DFT results

Calculations on a t-Hf0.5Zr0.5O2 (112) slab in vacuum (P42/nmc, 8 cation layers) (3 peroxo-type O adatom(s) per 37 Å² surface cell on each side, layer-by-layer Hf/Zr ordering, indices of the 3.6 × 3.6 × 5.2 Å bulk cell) with r2SCAN+rVV10 (remark: not checked against measurements; it may have no barrier to the lower form; only metastable) yield a mean cation Bader charge in cation layer 7 (counted from the face with the higher vacuum level) of 2.65 e and a mean cation Bader charge in cation layer 8 (counted from the face with the higher vacuum level) of 2.63 e.